- rhombohedral Zr2W2C3 in No. 166: r2SCAN formation energy -0.60 eV per atom
- Rh3CoGa2 in P2/m: HSE06 formation energy -0.81 eV per atom
- rhombohedral ScAsO3 in No. 160, using the YAsO3 cell parameters: HLE16 orientationally averaged electronic relative permittivity εr,∞ 3.667, direction-averaged n(0) 1.915, double refraction (ne − no) -0.260
- cubic ZrNiCuAl in No. 216: PBEsol softest optical mode frequency at q = 0 (negative if unstable) 121.2 1/cm, EPC constant λ 0.417, electronic MFP λe (T = 300 K) 4.911 nm
- cubic LaPtSb in No. 216: optB88-vdW longitudinal sound velocity vl (polycrystalline) 3.661 km s⁻¹, polycrystalline shear wave velocity 1.790 km s⁻¹, Debye temperature from elastic constants 198.2 K
- tetragonal Li2InGaSe4 in No. 82: r2SCAN calculated band gap Eg 2.39 eV
- chalcopyrite BeSiAs2: evGW0@r2SCAN calculated band gap Eg 1.69 eV
- cubic V6PtMg in No. 200: MACE-MPA-0 (machine-learned potential) softest optical mode frequency at q = 0 (negative if unstable) 65.36 1/cm
- trigonal ZrVN in No. 156: r2SCAN ρλ product along [001] 19.48 10⁻¹⁶ Ω m²
- Zr2AuB2 in Cmmm: HSE06 near-Fermi-level density of states (DOS, window half-width ≈ 0.2 eV) 0.427 states/eV per atom
- tetragonal In2AlBN4 in No. 82, ε_[110] = +1%, uniaxial: PBEsol volume per atom 11.1 Å³/atom
- MoN in P63/mmc, +1.5% uniaxial strain along [0001], other dimensions held: LDA near-Fermi-level density of states (DOS, window half-width ≈ 0.2 eV) 0.385 states/eV per atom, elastic strain energy 5.771 meV per atom, σ (uniaxial, tension positive) 12.67 GPa